clean Cu(111) vs. amorphous InGaZnO4 with 6.9 OH/nm², initial uptake of HfCl4 after the inhibitor (dimethylamino)trimethylsilane (100 Pa; a layer with a one-molecule gap in each cell wherever it stays), precursor at 10 Pa
functional: transition-state theory on r2SCAN+rVV10 (no better than guessing on published processes)
remark: this method missed its lab check on sticking probabilities; first steps on ideal surfaces, not a film's selectivity; one patch of a glass that a learned potential made; the limits are for a further step that takes 1 s or no time; the slab has a lower form; this approach missed its lab check on selectivity; uptake on InGaZnO4 is rough
lower limit of log_10[R_uptake(Cu(111))/R_uptake(InGaZnO4)] at 150 °C: -2.3
lower limit of log_10[R_uptake(Cu(111))/R_uptake(InGaZnO4)] at 250 °C: -4.1
lower limit of log_10[R_uptake(Cu(111))/R_uptake(InGaZnO4)] at 350 °C: -4.4
log10(uptake rate on Cu(111) / uptake rate on InGaZnO4) at 150 °C, upper limit: 0.8
log10(uptake rate on Cu(111) / uptake rate on InGaZnO4) at 250 °C, upper limit: 1.4
log10(uptake rate on Cu(111) / uptake rate on InGaZnO4) at 350 °C, upper limit: 2.7

CO2 adsorbed on the Mo(111) surface
functional: r2SCAN+rVV10//rev-vdW-DF2
remark: the same calculation in rev-vdW-DF2 missed its lab check
ΔE_ads (negative for stable adsorption): -2.23 eV
formation energy relative to H2O(g), CH4(g) and H2(g): 0.09 eV

gas-phase reaction SiH3(NEtMe) → SiH3(NHMe) + C2H4
functional: transition-state theory on ωB97M-V//PBE0-D3(BJ)
remark: not checked against measurements
common logarithm of the unimolecular rate coefficient in the high-pressure limit (s⁻¹), 200 °C: -18.9
common logarithm of the unimolecular rate coefficient in the high-pressure limit (s⁻¹), 300 °C: -13.3
common logarithm of the unimolecular rate coefficient in the high-pressure limit (s⁻¹), 400 °C: -9.3

amorphous indium gallium zinc oxide with an atomic ratio of In:Ga:Zn = 4:1:1, O atom (bonded to 2 In and 2 Zn; to 2 In and 1 Zn without the defect; 3.62 Å from the defect) at an O vacancy holding one H (charge -1; as H on metal; the missing O was bonded to 1 In and 2 Ga; nearest metals Zn at 1.7 Å, In at 1.8 Å, In at 2.3 Å, In at 2.4 Å and Ga at 3.5 Å)
functional: r2SCAN
remark: such values missed their lab check; a learned potential made the glass; metals trap two of the electrons, and in HSE06 such forms are almost never as stable as charge +1
¹⁷O quadrupolar coupling constant C_Q: 3.95 MHz
η (EFG): 0.38

a-InGaZnO4 obtained at a quenching rate of 3 K ps⁻¹, Ga atom (bonded to 4 O; 1.95 Å from the defect) at an O vacancy holding one H (charge +1; as H on metal; the missing O was bonded to 2 Ga and 1 Zn; nearest metals Ga at 1.8 Å, Ga at 2.0 Å, Zn at 2.7 Å, Zn at 2.9 Å and Zn at 3.2 Å)
functional: HSE06 on r2SCAN geometries
remark: such values missed their lab check; a learned potential made the glass
quadrupole interaction constant C_Q of the ⁷¹Ga nucleus: 18.2 MHz

Gd-substituted wurtzite AlN (4.17% cation-site substitution), stress-free, one quasi-random Al46Gd2N48 cell
functional: r2SCAN
remark: the same calculation in r2SCAN+rVV10 missed its lab check
kt²: 6.8 %

Ca-doped polar orthorhombic (Pca2_1) ZrO2 with Ca on 3.12% of cation sites, compensating vacancies on 1.56% and uncompensated vacancies on 1.56% of the O sites, stress-free, one quasi-random Zr31CaO62 cell
functional: PBEsol
remark: not checked against measurements
Hill-averaged bulk modulus: 201 GPa
G_VRH: 94 GPa

SiH3N(C(CH3)(NCH3))(CH3) on Cu(111)
functional: rev-vdW-DF2
remark: this method missed its lab check; some starts fell apart, so it may be short-lived
ΔE_ads (negative for stable adsorption): -0.90 eV
ΔE_form (ref. CH4(g), NH3(g), SiH4(g), H2(g)): 3.37 eV

hydroxylated hexagonal La2O3(0001) (10.0 OH nm⁻²), reaction O-H* + Ta(NtBu)(NEt2)3 → O-Ta(NtBu)(NEt2)2* + HNEt2 (first ligand exchange), 1.20 nm² cell
functional: RPBE//r2SCAN+rVV10
remark: not checked against measurements
binding energy before reaction (negative if bound): 2.02 eV
reaction energy from separated reactants to separated products: -0.18 eV
reaction energy at the most stable site found, from separated reactants to separated products: -0.28 eV
reaction energy excluding product desorption (separated reactants to adsorbed products): 1.89 eV

wurtzite OZn in P63mc, Zn-site vacancy, charge -1, spin 1/2, about Cs symmetry, nucleus: Zn with 4 O at 1.94 to 2.00 Å, 2.0 Å from the atom with the most spin, mean of 2 alike
functional: HSE06
⁶⁷Zn quadrupolar coupling constant CQ: 17.1 MHz
quadrupole asymmetry parameter: 0.48
Voronoi atomic spin population ρ: 0.005 electrons
s-orbital spin population in the atom's PAW sphere: -0.005 electrons
atomic p spin population ρp (PAW sphere): -0.006 electrons
d-orbital spin population in the atom's PAW sphere: 0.015 electrons

cubic MgO in Fm-3m, Sn substituting for Mg, charge +2, no free-carrier scattering, 1e20 defects/cm³, 300 K, relaxation-time approximation
functional: r2SCAN + T-matrix and Boltzmann transport
remark: this method missed its lab check on dopants that give free carriers; the defect's scattering is probably a little low
phonon frequency at 50% cumulative lattice thermal conductivity: 6.4 THz
mean free path below which phonons carry 50% of the heat: 24 nm

SiCl(CH3)3 + SiCl2 → CH3Si(CH3)2SiCl3 (insertion, gas phase)
functional: ωB97M-V//ωB97X-D3(BJ)
κ_Eck at 100 °C for the highest-lying TS: 1
κ_Eck at 200 °C for the highest-lying TS: 1
κ_Eck at 300 °C for the highest-lying TS: 1
κ_Eck at 400 °C for the highest-lying TS: 1